Calculated properties

Compound  Space group  System  Theory  Remark  Result
Be$_{2}$PO$_{3}$(BO$_{3}$)  P2$_{1}$, #4  -  r2SCAN  -  volume 12 Å³/atom
Y$_{3}$Ni$_{2}$PdIn$_{3}$  P$\bar{6}$2m, #189  -  r2SCAN  -  density 7.44 g/cm³; energy above competing phases 26 meV/atom; cohesive energy 4.31 eV/atom; states at Fermi level 0.80 per eV per atom
SmLu$_{2}$Pd$_{2}$  R$\bar{3}$, #148  compare: mixture  LDA  4f levels left out  volume in LDA 21.92 Å³ per atom; formation energy in LDA -0.684 eV per atom
Ba$_{2}$Rh$_{9}$B$_{6}$  P6/mmm, #191  -  PBE  -  volume 14 Å³/atom